Q: What does r2SCAN give for a crystalline Zr3AlC4 gate electrode on a-ZrO2, with 2 interfacial O atoms per nm² (remark: a learned potential made the glass; this method failed its lab check)?
A: The gate electrode EWF is 3.348 eV.

Q: What does r2SCAN with hybrid band edges give for an a-Ga0.8Hf0.2O1.37N0.15/GaN stack (remark: a learned potential made the glass)?
A: The valence-band offset ΔE_v (barrier for holes from GaN into Ga0.8Hf0.2O1.37N0.15) is 0.749 eV.

Task: estimate the r2SCAN+rVV10 result for delafossite PtCoO2 (01-12)/cubic TiCoSb (110).
Answer: minimum distance across the interface d_min 1.89 angstrom and interface dipole potential 1.09 eV

Q: What does r2SCAN+rVV10 give for rhombohedral ZnGeO3 (0001)/chalcopyrite-type CuPN2 (100)?
A: The minimum distance across the interface d_min is 1.56 angstrom and the interface dipole potential is -0.94 eV.

Q: What does r2SCAN+rVV10 give for CoAl (110) on LaScO3 (100) (remark: this method failed a lab check: a work of adhesion's change between two substrates)?
A: The work of separation is 1.48 J/m2, the effective work of adhesion min(W_sep, 2γ_metal) is 1.48 J/m2 and the Young–Dupré contact angle is 117 °.

Task: estimate the r2SCAN result for substitutional Te on Ge or Si sites at the Si0.75Ge0.25/Si(001) interface (1.69 x 10^14 cm^-2) (remark: the alloy is an ordered stand-in).
Answer: substitutional impurity energy in the bulk of the silicon, referenced to the principal interfacial site 0.05 eV, E(Si site, 6th atomic layer of Si) − E(main interface site) 0.05 eV, relative energy (Si site in the 3rd Si atomic layer vs. main interface site) 0.00 eV, E(Si site, 2nd atomic layer of Si) − E(main interface site) 0.04 eV, energy difference ΔE for Si-site substitution in the first Si atomic layer, measured from the main interface site 0.08 eV and energy at the Ge site in the second atomic layer of Si0.75Ge0.25 relative to the main interface site 0.06 eV

Task: estimate the r2SCAN result for crystalline TaC on amorphous ZrO2 with 7 O/nm² between them (remark: a learned potential made the glass).
Answer: vacuum work function of the separated metal slab 5.431 eV

Q: What does r2SCAN+rVV10 give for cubic CaS (100)/rhombohedral Ba3As2O8 (01-12)?
A: The work of separation is 0.68 J/m2, the minimum distance across the interface d_min is 2.36 angstrom and the interface dipole potential is 1.20 eV.

Task: estimate the r2SCAN+rVV10 with HSE06 band edges result for a hexagonal C (0001) contact on rhombohedral CuGaO2 (01-12) (remark: this method failed a lab check: a barrier's change between two metals on one substrate).
Answer: n-type SBH 1.19 eV and p-type SBH 1.25 eV

Q: What does r2SCAN+rVV10 give for Ba (110) on AlN (10−10)?
A: The interface distance d_int is 2.30 angstrom.

Task: estimate the r2SCAN+rVV10 result for rhombohedral B (10-11)/chalcopyrite-type CuPN2 (100).
Answer: work of separation 3.05 J/m2, minimum distance across the interface d_min 1.53 angstrom and interface dipole potential 0.39 eV

Task: estimate the r2SCAN result for a crystalline TaTiN2 gate electrode on a-ZrO2 (remark: a learned potential made the glass; this method failed its lab check).
Answer: gate electrode EWF 3.762 eV